DFT-PBEsol gives FeCo4Pt [F-43m] (remark: without LO-TO splitting) a highest zone-center phonon frequency of 401 cm⁻¹.
N12-SX predicts that Hg₂Cu₄SiGeS₄Se₄ [No. 1] (external pressure of 8 GPa) has a calculated band gap of 1.29 eV.